Computed values

| crystal | symmetry | case | method | remark | result |
|---|---|---|---|---|---|
| α-cristobalite SiO2(101) surface with 4.9 single silanol groups per nm² | - | band of the umbrella of CH3 bonded to Si (3 modes per cell) at the reacting site before the step O-SiMe3* + ZrCl4 → O-ZrCl3* + SiMe3Cl (earlier: SiMe3(NMe2) binds at O-H and loses NMe2 as HNMe2), cell area 1.6 nm² | GGA-PBEsol | not checked against measurements | out-of-plane IR intensity per cell 20 km/mol |
| trigonal W2C | #162 | O bound to the W vacancy, O coordinated by 3 W and 1 C | RPBE on rescaled r2SCAN geometries | not checked against measurements | ZPE-uncorrected E_bind(O_i–vacancy) with attraction taken as positive 1.43 eV; vacancy trap binding energy for the oxygen interstitial (attraction positive, r2SCAN ZPVE included) 1.44 eV |
| 2-atom Mo cluster on hydroxylated monoclinic HfO2(-111), with 2.3 terminal OH and 2.3 bridging OH per nm² | - | lowest-energy structure found, unreacted with the surface | HSE06+D3(BJ)//r2SCAN+rVV10 | the same calculation in r2SCAN+rVV10 missed its lab check; the intact adatom is only metastable | −E_form per atom of the adsorbed cluster, relative to isolated adatoms (positive = stable) 1.10 eV; energy required to detach a single atom from the cluster onto the bare surface as an isolated adatom 2.20 eV |
| reactant complex of the gas-phase protolysis Rh(acac)(cod) + H2O2 → Rh(OOH)(cod) + Hacac | - | singlet; Hacac: acetylacetone (enol), acac: acetylacetonate, cod: 1,5-cyclooctadiene | PW6B95-D3(BJ)//ωB97X-D3(BJ) | not checked against measurements | relative enthalpy ΔH at 298 K (isolated reactants taken as zero) -29.2 kJ mol⁻¹ |